Computed values

Calculations on Sn_Ni at the (011) twin boundary of MnP-type NiSi (substituting on the most open Ni site, one solute atom per 0.66 nm²) with r²SCAN (remark: not checked against measurements) yield an energy change on moving the solute from a substitutional site in bulk NiSi to the segregation site of -0.93 eV.